{"compound": "Ti2InC", "space_group": "P63/mmc", "system": "neutral Ti vacancy, 32-atom cell", "method": "GGA-PBEsol", "mean outward shift of the defect site's first shell of neighbours [Å]": 0.090, "largest shift of a host atom [Å]": 0.090}
{"compound": "GaScYN3", "space_group": "P3m1", "system": "v_N^0 (next to 3 Ga and 3 Y), biaxial ε∥ = -3% on (0001), 24 atoms/cell", "method": "GGA-PBE", "mean outward shift of the defect site's first shell of neighbours [Å]": 0.037, "largest shift of a host atom [Å]": 0.060}
{"compound": "Al6PN2As3", "space_group": "P31m", "system": "Al_As^0, 36 atoms/cell", "method": "r2SCAN meta-GGA", "mean outward shift of the defect site's first shell of neighbours [Å]": 0.029, "largest shift of a host atom [Å]": 0.405}
{"compound": "barium zirconate", "space_group": "I4/mcm", "system": "v_O^0 (site 1 of 2), 30 atoms/cell", "method": "GGA-PBE", "mean outward shift of the defect site's first shell of neighbours [Å]": 0.037, "largest shift of a host atom [Å]": 0.073}
{"compound": "Ga2PAs", "space_group": "P3m1", "system": "neutral Ga-on-P antisite, 36-atom cell", "method": "GGA-PBEsol", "mean outward shift of the defect site's first shell of neighbours [Å]": 0.048, "largest shift of a host atom [Å]": 0.069}
{"compound": "Ga3PAsSb", "space_group": "P3m1", "system": "v_Ga^0 (next to 1 As and 3 Sb), 24 atoms/cell", "method": "DFT-LDA", "mean outward shift of the defect site's first shell of neighbours [Å]": -0.366, "largest shift of a host atom [Å]": 0.396}
{"compound": "ordered W0.5Mo0.5N", "space_group": "P3m1", "system": "v_Mo^0 (site 1 of 2), 32 atoms/cell", "method": "GGA-PBE", "mean outward shift of the defect site's first shell of neighbours [Å]": -0.011, "largest shift of a host atom [Å]": 0.139}
{"compound": "Au2Pb", "space_group": "Fd-3m", "system": "neutral Pb vacancy, 24-atom cell", "method": "GGA-PBE", "mean outward shift of the defect site's first shell of neighbours [Å]": -0.070, "largest shift of a host atom [Å]": 0.452}
{"compound": "Zn5MgO6", "space_group": "Cm", "system": "v_Zn^0 (site 4 of 5), 24 atoms/cell", "method": "GGA-PBE", "mean outward shift of the defect site's first shell of neighbours [Å]": 0.174, "largest shift of a host atom [Å]": 0.198}
{"compound": "SiGe", "space_group": "P1", "system": "neutral Ge vacancy (site 3 of 4), 32-atom cell", "method": "GGA-PBEsol", "mean outward shift of the defect site's first shell of neighbours [Å]": -0.626, "largest shift of a host atom [Å]": 2.157}
{"compound": "HfZrTi4N6", "space_group": "C2/m", "system": "neutral Ti vacancy (site 1 of 2), 24-atom cell", "method": "r2SCAN meta-GGA", "mean outward shift of the defect site's first shell of neighbours [Å]": 0.090, "largest shift of a host atom [Å]": 0.103}
{"compound": "ordered Sn0.2Si0.8C", "space_group": "I-4m2", "system": "v_Sn^0, 50 atoms/cell", "method": "GGA-PBE", "mean outward shift of the defect site's first shell of neighbours [Å]": -0.095, "largest shift of a host atom [Å]": 0.243}